Computed values

Formula & Symmetry & System & Method & Remark & Result \\
\hline
amorphous In-Zn oxide (In:Zn = 1:3) & - & O atom (bonded to 1 In and 3 Zn; 3.71 Å from the defect) at an O vacancy (charge 0; the missing O was bonded to 2 In and 2 Zn; nearest metals In at 1.4 Å, Zn at 2.1 Å, In at 2.7 Å, Zn at 3.2 Å and Zn at 3.3 Å) & DFT-r2SCAN & such values missed their lab check; a learned potential made the glass; includes a lasting rearrangement of the glass; the sign means little, as η is near 1 & C_Q(¹⁷O) -1.49 MHz; asymmetry parameter η of the electric field gradient tensor 0.99 \\
amorphous SiO$_2$ surface bearing 4.1 OH groups per nm² & - & reaction [C4H9O3P]H* + MoF6 → [C4H9O3P]MoF5* + HF at a full inhibitor layer of butylphosphonic acid (bound by BuPO3H2 + OH* → PC4H10O3* + H2O; 3.4 per nm²), less one molecule per cell,, 1.45 nm² periodic slab, gas held at 10 Pa & transition-state theory on rev-vdW-DF2//r²SCAN+rVV10 & not checked against measurements; a higher saddle may lie on the way; from a constrained structure, not a true saddle; one patch of a glass that a learned potential made; the products lie above the transition state; the slab has a lower form; the top may be a constrained point on the way into the layer; with estimated vibrations & k$_B$ T² d ln k/dT for the reaction from the adsorbed state at 400 °C 0.83 eV; log10 k$_{fwd}$ (k$_{fwd}$ in s⁻¹, adsorbed reactant) at 400 °C 7.0; log10 γ (γ = reaction probability per collision) at 400 °C -5.7 \\
neutral B atom interacting with a neutral Nb atom in vacuum & - & lowest-energy state found, with respect to the isolated atoms & scalar-relativistic PBE0 & not checked against measurements & pair interaction energy at an interatomic distance of 0.9 Å 56.82 eV; pair interaction energy at an interatomic distance of 1 Å 33.71 eV; pair interaction energy at an interatomic distance of 1.1 Å 19.40 eV; pair interaction energy at an interatomic distance of 1.2 Å 10.65 eV; pair interaction energy at an interatomic distance of 1.3 Å 5.128 eV; pair interaction energy at an interatomic distance of 1.4 Å 1.593 eV \\
β-silicon nitride & P6$_3$/m & vacant N site, nitrogen site having 3 silicon neighbours, mean distance 1.74 Å, excess of spin-up over spin-down worth 0 μB at charge -1 and 1 μB at charge -2, charge -2 relaxed to a metastable form & HISS & such values missed their lab check & Franck–Condon relaxation energy in charge state -1 after a vertical transition from charge state -2 0.96 eV; Huang–Rhys factor on the q = -1 potential energy surface, starting from the q = -2 structure 14; effective phonon energy at charge -1, -1/-2 configuration coordinate 61 meV; Franck–Condon relaxation energy in charge state -2 after a vertical transition from charge state -1 0.84 eV; Huang–Rhys factor on the q = -2 potential energy surface, starting from the q = -1 structure 13; effective phonon energy at charge -2, -1/-2 configuration coordinate 57 meV \\